Computed values

| Formula | Symmetry | Functional | Result |
|---|---|---|---|
| NbAuCd2F6 | P-31m, #162 | r²SCAN, for the best-conducting or the mean polarisation | photon energy at which the interband ε2 reaches 1 for the best-conducting or the mean polarization 0.41 eV; energy of the lowest-lying plasmon mode for the most conducting or the mean polarization 3.32 eV |
| Y2PCl2 | R-3m, #166 | r²SCAN+rVV10, for the best-conducting or the mean polarisation | photon energy at which the interband ε2 reaches 1 for the best-conducting or the mean polarization 2.23 eV; energy of the lowest-lying plasmon mode for the most conducting or the mean polarization 1.78 eV |
| HfI | P4/nmm, #129 | r²SCAN, for the best-conducting or the mean polarisation | photon energy at which the interband ε2 reaches 1 for the best-conducting or the mean polarization 0.57 eV; energy of the lowest-lying plasmon mode for the most conducting or the mean polarization 4.55 eV |
| IrY2I2 | P-3m1, #164 | r²SCAN+rVV10, for the best-conducting or the mean polarisation | photon energy at which the interband ε2 reaches 1 for the best-conducting or the mean polarization 0.47 eV; energy of the lowest-lying plasmon mode for the most conducting or the mean polarization 1.07 eV |
| Sc2NBr2 | P-3m1, #164 | r²SCAN+rVV10, for the best-conducting or the mean polarisation | photon energy at which the interband ε2 reaches 1 for the best-conducting or the mean polarization 0.92 eV; energy of the lowest-lying plasmon mode for the most conducting or the mean polarization 1.72 eV |
| AgSrO2 | P4/mmm, #123 | r²SCAN, for the best-conducting or the mean polarisation | photon energy at which the interband ε2 reaches 1 for the best-conducting or the mean polarization 2.16 eV; energy of the lowest-lying plasmon mode for the most conducting or the mean polarization 2.33 eV |
| LuCsI3 | P63/mmc, #194 | r²SCAN+rVV10, for the best-conducting or the mean polarisation | photon energy at which the interband ε2 reaches 1 for the best-conducting or the mean polarization 0.48 eV; energy of the lowest-lying plasmon mode for the most conducting or the mean polarization 1.65 eV |
| Ta3KS6 | R32, #155 | r²SCAN+rVV10, for the best-conducting or the mean polarisation | photon energy at which the interband ε2 reaches 1 for the best-conducting or the mean polarization 2.43 eV; energy of the lowest-lying plasmon mode for the most conducting or the mean polarization 1.11 eV |
| ScPt2Te4I | P3m1, #156 | r²SCAN+rVV10, for the best-conducting or the mean polarisation | photon energy at which the interband ε2 reaches 1 for the best-conducting or the mean polarization 0.43 eV |
| ScCoAg4O4 | P2/m, #10 | r²SCAN, for the best-conducting or the mean polarisation | photon energy at which the interband ε2 reaches 1 for the best-conducting or the mean polarization 0.38 eV |
| GaBaN | P4/nmm, #129 | r²SCAN+rVV10, for the best-conducting or the mean polarisation | photon energy at which the interband ε2 reaches 1 for the best-conducting or the mean polarization 0.73 eV; energy of the lowest-lying plasmon mode for the most conducting or the mean polarization 0.61 eV |
| Al2YGe2 | P-3m1, #164 | r²SCAN, for the best-conducting or the mean polarisation | photon energy at which the interband ε2 reaches 1 for the best-conducting or the mean polarization 0.33 eV; energy of the lowest-lying plasmon mode for the most conducting or the mean polarization 15.39 eV |
| PdMg2Sb | Fm-3m, #225 | r²SCAN, for the best-conducting or the mean polarisation | photon energy at which the interband ε2 reaches 1 for the best-conducting or the mean polarization 0.55 eV; energy of the lowest-lying plasmon mode for the most conducting or the mean polarization 13.36 eV |
| Lu3H4Br2 | P-3m1, #164 | r²SCAN+rVV10, for the best-conducting or the mean polarisation | photon energy at which the interband ε2 reaches 1 for the best-conducting or the mean polarization 0.88 eV; energy of the lowest-lying plasmon mode for the most conducting or the mean polarization 0.87 eV |
| costibite cobalt sulfoantimonide | - | r²SCAN, for the best-conducting or the mean polarisation | photon energy at which the interband ε2 reaches 1 for the best-conducting or the mean polarization 0.87 eV |
| ZrLiS2 | R-3m, #166 | r²SCAN, for the best-conducting or the mean polarisation | photon energy at which the interband ε2 reaches 1 for the best-conducting or the mean polarization 2.57 eV; energy of the lowest-lying plasmon mode for the most conducting or the mean polarization 1.85 eV |
| YBCl | Cmcm, #63 | r²SCAN+rVV10, for the best-conducting or the mean polarisation | photon energy at which the interband ε2 reaches 1 for the best-conducting or the mean polarization 1.97 eV; energy of the lowest-lying plasmon mode for the most conducting or the mean polarization 1.97 eV |
| indium(II) telluride-II | - | r²SCAN+rVV10, for the best-conducting or the mean polarisation | photon energy at which the interband ε2 reaches 1 for the best-conducting or the mean polarization 1.74 eV; energy of the lowest-lying plasmon mode for the most conducting or the mean polarization 1.64 eV |
| AgScOBr | Pmmn | r²SCAN+rVV10, for the best-conducting or the mean polarisation | photon energy at which the interband ε2 reaches 1 for the best-conducting or the mean polarization 4.05 eV; energy of the lowest-lying plasmon mode for the most conducting or the mean polarization 1.99 eV |
| AuLi4H3 | R-3m, #166 | r²SCAN, for the best-conducting or the mean polarisation | photon energy at which the interband ε2 reaches 1 for the best-conducting or the mean polarization 0.56 eV; energy of the lowest-lying plasmon mode for the most conducting or the mean polarization 2.38 eV |
| Hg2SrIF | P4/nmm, #129 | r²SCAN, for the best-conducting or the mean polarisation | photon energy at which the interband ε2 reaches 1 for the best-conducting or the mean polarization 2.14 eV; energy of the lowest-lying plasmon mode for the most conducting or the mean polarization 0.79 eV |
| Hf2Te3I | P3m1, #156 | r²SCAN, for the best-conducting or the mean polarisation | photon energy at which the interband ε2 reaches 1 for the best-conducting or the mean polarization 0.42 eV; energy of the lowest-lying plasmon mode for the most conducting or the mean polarization 18.18 eV |
| PtBaP | P-6m2, #187 | r²SCAN, for the best-conducting or the mean polarisation | photon energy at which the interband ε2 reaches 1 for the best-conducting or the mean polarization 0.81 eV |
| Au2P3 | C2/m, #12 | r²SCAN, for the best-conducting or the mean polarisation | photon energy at which the interband ε2 reaches 1 for the best-conducting or the mean polarization 0.38 eV |
| RbMg2Sb2 | I4/mmm | r²SCAN, for the best-conducting or the mean polarisation | photon energy at which the interband ε2 reaches 1 for the best-conducting or the mean polarization 0.43 eV |
| As3P | R3m | r²SCAN, for the best-conducting or the mean polarisation | photon energy at which the interband ε2 reaches 1 for the best-conducting or the mean polarization 0.45 eV |
| Na2Sb | P-62m, #189 | r²SCAN, for the best-conducting or the mean polarisation | photon energy at which the interband ε2 reaches 1 for the best-conducting or the mean polarization 0.33 eV; energy of the lowest-lying plasmon mode for the most conducting or the mean polarization 2.67 eV |
| LiBe2O2 | R-3m | r²SCAN+rVV10, for the best-conducting or the mean polarisation | photon energy at which the interband ε2 reaches 1 for the best-conducting or the mean polarization 6.30 eV; energy of the lowest-lying plasmon mode for the most conducting or the mean polarization 2.54 eV |
| HfRbS2 | P63/mmc, #194 | r²SCAN+rVV10, for the best-conducting or the mean polarisation | photon energy at which the interband ε2 reaches 1 for the best-conducting or the mean polarization 2.38 eV; energy of the lowest-lying plasmon mode for the most conducting or the mean polarization 1.84 eV |
| Ba2TlTeO6 | R-3, #148 | r²SCAN, for the best-conducting or the mean polarisation | photon energy at which the interband ε2 reaches 1 for the best-conducting or the mean polarization 0.54 eV |
| Ca2BrF2 | P4/nmm, #129 | r²SCAN, for the best-conducting or the mean polarisation | photon energy at which the interband ε2 reaches 1 for the best-conducting or the mean polarization 5.25 eV; energy of the lowest-lying plasmon mode for the most conducting or the mean polarization 1.62 eV |
| TaLi2N2 | P-3m1, #164 | r²SCAN+rVV10, for the best-conducting or the mean polarisation | photon energy at which the interband ε2 reaches 1 for the best-conducting or the mean polarization 2.66 eV; energy of the lowest-lying plasmon mode for the most conducting or the mean polarization 2.17 eV |